Simulation summary

According to HSE06-D3(BJ)//r2SCAN+rVV10, the etch step (*Si)3SiF + H(g) → (*Si)2SiHF + *Si• (H• breaking the Si-Si back bond) on F-terminated Si(111) with one F per top-layer Si atom (1.15 nm² cell) (remark: this method missed its lab check on barriers; semilocal DFT tends to lower or remove radicals' barriers; the saddle may be that of another motion) has an intrinsic activation energy (relative to the adsorbed reactant) of 0.04 eV, a transition-state energy vs. reactants at infinite separation of 0.02 eV and an overall energy barrier (largest energy rise from any state to any later state) of 0.04 eV.
At the ωB97M-V//r2SCAN+rVV10 level, the ligand transfer F* + In(CH3)3 → CH3* + InF(CH3)2, which hands CH3 to a top Si atom (originally bonded to 3 O and 1 F) on α-cristobalite SiO2(101) with 4.9 × 10¹⁴ F atoms per cm² (1.63 nm² cell) (remark: r2SCAN+rVV10 missed its lab check on barriers) shows an intrinsic activation energy (relative to the adsorbed reactant) of 0.91 eV, a transition-state energy vs. reactants at infinite separation of 0.42 eV, a reverse activation barrier relative to the adsorbed products of 1.10 eV and a max_(i<j) (E_j − E_i) along the reaction path, including desorption of 0.91 eV.